First-principles data

wurtzite ZnS in No. 186
functional: AFQMC
cohesive energy: 3.225 eV/atom
experimental value: ZnS (phase not stated): cohesive energy 3.18 eV per atom (bulk 3D crystal)